Simulation summary

At the r2SCAN meta-GGA level, YLuSi2O7 (space group C2/m) (-0.5% biaxial strain in the (100) plane) shows a first-shell Y bond distance (max.) of 2.326 Å and a (100) out-of-plane strain of 0.557 %.

According to rev-vdW-DF2, WMoSe2Te2 (space group P3m1, no. 156) has a heat of formation of -0.36 eV/atom.

According to LAK, CoCu (space group P-6m2, no. 187) has a total magnetic moment per atom of 0.90 μB/atom.

According to DFT (PBE), Ni6GaBi (space group Pmm2, no. 25) ((010) in-plane biaxial strain of +3%) has a cell volume per atom of 13.2 Å^3/atom.

According to r2SCAN meta-GGA, MgCu6Zn (space group P4/mmm, no. 123) has a DOS near EF (about ±0.2 eV) of 0.282 states/eV per atom.

According to DFT (PBE), Ca2TiZrO6 (space group P4/mmm, no. 123) has a cell volume per atom of 12.9 Å^3/atom.

According to HSE06@PBE, GaAlN2 (space group P3m1) (-1% biaxial strain in the (0001) plane) has a calculated bandgap energy of 3.78 eV.

According to PBE+U, NdPb2VO6 (space group C2/c) has an a of 10.19 Å, a unit-cell edge length b of 5.690 Å, a lattice parameter c of 10.55 Å and a lattice angle β of the conventional cell of 107.6 °.

At the DFT (PBE) level, a 2D slab of LaYGeI2 shows a heat of formation of -1.35 eV/atom.

According to PET-OMat-S (machine-learned potential), HfZrN2 (space group P-6m2, no. 187) ((10-10) in-plane biaxial strain of +1.5%) has a cell volume per atom of 12.2 Å^3/atom.

According to PW91, Zn2SSe (space group R3m, no. 160) (ε_[0001] = +2.4%, uniaxial) has a calculated bandgap energy of 1.21 eV.

At the mBJ level, Pb3S2Se (space group P-3m1, no. 164) shows a calculated bandgap energy of 0.86 eV.

At the PET-OMAD-S (machine-learned potential) level, TiSi5C6 (space group P3m1) shows a cell volume per atom of 10.8 Å^3/atom.

According to DFT-LDA, Pt3S2Se4 (space group Cm, no. 8) (+2% strain along [001], no Poisson relaxation) has a mean NN distance of 2.445 Å, a shortest S–neighbor distance in the first coordination shell of 2.403 Å and a first-shell S bond distance (max.) of 2.415 Å.

When CoPt (tetragonal, P4/mmm) is measured, the saturation moment per atom is 1.18 μB. At the DFT (PBEsol) level, CoPt (space group P63/mmc, no. 194) (alternating spin-up and spin-down (10-10) planes) shows a total magnetic moment per atom of 0.00 μB/atom.

According to DFT (PBEsol), Co3Ag3In2Bi2 (space group Pmm2, no. 25) has a calculated bandgap energy of 0.00 eV.

At the rigid-ion Morse (force field) level, θ-alumina (space group C2/m, no. 12) (under +4.5% shear between [010] and [100]) shows a strain-induced change in total energy of 6.975 meV per atom and a τ of 5.567 GPa.

At the DFT-LDA level, Pb2GaSbO6 (space group P4/mmm, no. 123) (remark: doubtful) shows a harmonic average of the effective mass of holes over crystal directions of 0.762 mₑ.

According to SevenNet-0 (machine-learned potential), Ba2ZrRuO6 (space group P4/mmm, no. 123) (remark: not the ground state) has a Voigt–Reuss–Hill shear modulus of 72.98 GPa, a VRH Young's modulus of 188.2 GPa, an elastic tensor component C11 of 255.0 GPa, an elastic tensor component C12 of 94.20 GPa, an elastic tensor component C13 of 96.83 GPa and an elastic tensor component C33 of 256.8 GPa.

At the PET-OMAD-S (machine-learned potential) level, cubic antiperovskite Ca3PbO (under an applied pressure of 1 GPa) shows a frequency of the lowest Γ-point optical mode (negative values denote imaginary frequencies) of 108.1 cm-1.

At the SevenNet-0 (machine-learned potential) level, ZrCoAs (space group P-42m, no. 111) shows a heat of formation of -0.50 eV/atom.

At the DFT-LDA level, HfWO5 (space group I4mm, no. 107) (remark: doubtful) shows a heat of formation of -2.86 eV/atom.

According to r2SCAN meta-GGA, Bi2SbTe3 (space group P-3m1, no. 164) ((0001) in-plane biaxial strain of -1.6%) has a cell volume per atom of 32.7 Å^3/atom.

According to HSE06@PBE, Cs3La3Si2I4 (space group Cc, no. 9) has a calculated bandgap energy of 1.06 eV.